DFT results

HSE06 ΔSCF on r2SCAN+rVV10 geometries predicts that an F atom (bonded to S, and to Hf of the surface) of intact adsorbed SF6 on bare monoclinic-phase HfO2 (-111) substrate (at a coverage of 0.76/nm²) (remark: not checked against measurements; less sure, as electrons probably drifted into a level that the hole pulls down) has a F 1s XPS chemical shift referenced to the F atom bonded to S in the free SF6 molecule of -0.68 eV.

HSE06 ΔSCF on r2SCAN+rVV10 geometries predicts that an F atom (bonded to Si of the surface; F-surface Si 1.65 Å) of reacted NF3 (split into N (on Si) and 3 × F (on Si)) on (2×1)-reconstructed Si(100) surface with each dimer atom capped by one Cl (at a coverage of 0.85/nm²) (remark: not checked against measurements; other products may be lower) has a F 1s XPS chemical shift referenced to the F atom bonded to N in the free NF3 molecule of -3.52 eV.

PBEsol ΔSCF on r2SCAN+rVV10 geometries gives an F atom (in ClF2; bonded to Cl; F-Cl 1.64 Å) of reacted ClF3 (split into ClF2HO (with OH from the slab, with no bond to the surface) and F (on Si)) on (101) surface of α-cristobalite SiO2 with a single-silanol density of 4.9 nm⁻² (at a coverage of 0.61/nm²) (remark: not checked against measurements; other products may be lower; less sure, as electrons probably drifted into a level that the hole pulls down) a F 1s binding energy shift relative to the average over inequivalent F atoms bonded to Cl in gas-phase ClF3 of -0.95 eV.

r2SCAN ΔSCF on r2SCAN+rVV10 geometries predicts that an F atom (bonded to Al and Ru of the surface) of adsorbed atomic F on bare (110) face of RuAl (at a coverage of 1.00/nm²) (remark: not checked against measurements) has a F 1s binding energy shift relative to F bonded to H in gas-phase HF (work function of the adsorbate-free surface added) of -5.32 eV, a F 1s XPS shift due to initial-state effects, relative to H-bound F in HF vapor, after adding the work function of the surface without adsorbate of 0.03 eV and a core-hole screening part of the F 1s CLS relative to F bonded to H in an isolated HF molecule, with the pre-adsorption surface work function added to the binding energy of -5.35 eV.

PBEsol ΔSCF on r2SCAN+rVV10 geometries predicts that an F atom (bonded to Si; accepting an H bond from O; one of 2 alike) of intact adsorbed SiF2 on hydroxylated α-Al2O3(0001), with 15.3 bridging OH per nm² (coverage 0.73 per nm²) (remark: not checked against measurements) has a F 1s XPS chemical shift referenced to the F atom bonded to Si in the free SiF2 molecule of -3.26 eV.

r2SCAN ΔSCF on r2SCAN+rVV10 geometries gives an F atom (bonded to S; F-S 1.57 Å; one of 2 alike) of intact adsorbed SF4 on bare (111)-oriented iridium surface (at a coverage of 0.98/nm²) (remark: not checked against measurements; at best metastable, as a reacted form is lower) a F 1s core-electron binding energy (CEBE) shift vs. isolated SF4 (F attached to S, 1.56 Å from the adjacent heavy atom), with the work function of the surface without adsorbate added of -3.10 eV, an initial-state part of the F 1s shift (relative to F bonded to S in gaseous SF4, 1.56 Å from its heavy neighbour, after adding the adsorbate-free surface's work function) of 0.04 eV and a final-state (screening) part of the F 1s shift (relative to F bonded to S in gaseous SF4, 1.56 Å from its heavy neighbour, after adding the adsorbate-free surface's work function) of -3.14 eV.

HSE06 ΔSCF on r2SCAN+rVV10 geometries gives an F atom (bonded to Zn and In of the surface) of reacted NF3 (split into NO (with O from the slab, on O), F (on In and Zn) and 2 × F (on Ga)) on InGaZnO4 (amorphous, bare surface) (at a coverage of 0.86/nm²) (remark: not checked against measurements; one small patch, and a learned potential made the glass; other products may be lower) a F 1s XPS chemical shift referenced to the F atom bonded to N in the free NF3 molecule of -3.97 eV.

r2SCAN ΔSCF on r2SCAN+rVV10 geometries predicts that an F atom (bonded to Hf) of intact adsorbed HfF4 on bare (0001)-oriented ruthenium surface (at a coverage of 0.99/nm²) (remark: not checked against measurements) has a F 1s binding energy shift relative to F bonded to Hf in gas-phase HfF4 (work function of the adsorbate-free surface added) of -3.22 eV, a F 1s XPS shift due to initial-state effects, relative to Hf-bound F in HfF4 vapor, after adding the work function of the surface without adsorbate of -0.90 eV and a core-hole screening part of the F 1s CLS relative to F bonded to Hf in an isolated HfF4 molecule, with the pre-adsorption surface work function added to the binding energy of -2.32 eV.

PBEsol ΔSCF on r2SCAN geometries gives substitutional carbon on the oxygen site complexed with substitutional fluorine on the oxygen site (C(O)–F(O)) in ordered Hf0.5Zr0.5O2 (Pc) (polar orthorhombic phase, Hf and Zr in alternate (001) planes, charge -3, on the O site with 2 Hf at 2.12 to 2.24 Å and 2 Zr at 2.15 to 2.26 Å and the O site with 2 Hf at 2.04 to 2.13 Å and 1 Zr at 2.17 Å, atom: F with 2 Hf at 2.13 to 2.43 Å, 1 Zr at 2.14 Å and 6 O at 2.41 to 2.73 Å, part of the defect) (remark: such values missed their lab check, which had only other elements) a F 1s XPS chemical shift vs. F on the O site (q = +1) of -0.72 eV.

HSE06 ΔSCF on r2SCAN geometries predicts that substitutional phosphorus on the silicon site complexed with the fluorine interstitial (P(Si)–F(i)) in 4H-silicon carbide (4H polytype, charge 0, on the Si site with 4 C at 1.88 to 1.89 Å, atom: F with 3 Si at 1.86 to 1.88 Å and 6 C at 2.24 to 2.29 Å, part of the defect) (remark: such values missed their lab check, which had only other elements) has a F 1s XPS chemical shift vs. F on the C site (q = +1) of -2.38 eV.

PBEsol ΔSCF on r2SCAN+rVV10 geometries gives an F atom (bonded to 2 Mo of the surface) of the adsorbed product of the step WF5* → WF4* + F* (earlier: WF6 dissociates at its bond to F) on bare Mo(110) (coverage 0.89 per nm²) (remark: not checked against measurements; the product may have lower forms) a F 1s binding energy shift relative to F bonded to W in gas-phase WF6 (work function of the adsorbate-free surface added) of -4.36 eV.

PBEsol ΔSCF on r2SCAN+rVV10 geometries gives an F atom (bonded to B) of intact adsorbed BF3 on bare (100) face of TiN (at a coverage of 0.86/nm²) (remark: not checked against measurements) a F 1s binding energy shift relative to F bonded to B in gas-phase BF3 (work function of the adsorbate-free surface added) of -5.08 eV.

PBEsol ΔSCF on r2SCAN+rVV10 geometries predicts that an F atom (bonded to Si of the surface; F-surface Si 1.65 Å) of reacted XeF2 (split into Xe (with no bond to the surface) and 2 × F (on Si)) on a-Si3N4 with 4.3 NH2/nm² and 4.3 NH/nm² (at a coverage of 0.86/nm²) (remark: not checked against measurements; one small patch, and a learned potential made the glass; the surface is metastable, as it has a lower form; other products may be lower) has a F 1s XPS chemical shift referenced to the F atom bonded to Xe in the free XeF2 molecule of -2.34 eV.